DFT results

With HSE06, we obtain for O vacancy with added F near the amorphous HfO$_2$/amorphous InGaZnO$_4$ interface (distance from interface 1 into the amorphous HfO$_2$: 1.9 Å) (remark: one site in one model; shallow levels aren't counted) a stable charge q between the valence and conduction band edges of a-InGaZnO$_4$ of 1 e. With r²SCAN, we obtain for O vacancy near the amorphous Al$_2$O$_3$/amorphous InGaZnO$_4$ interface (1.4 Å from interface 2 in a-Al$_2$O$_3$, coordinated by 3 Al) (remark: one site in one model; shallow levels aren't counted; a nearby site is lower; a lower state of another sort isn't counted; a lower structure may be missing) a stable charge q between the valence and conduction band edges of a-InGaZnO$_4$ of 2 e. Calculations on O vacancy with added S near the amorphous SiO$_2$/amorphous InGaZnO$_4$ interface (model 2) (distance from interface 2 into the amorphous InGaZnO$_4$: 0.5 Å) with r²SCAN (remark: one site in one model; shallow levels aren't counted) yield a stable charge q between the valence and conduction band edges of a-InGaZnO$_4$ of 0.00 e.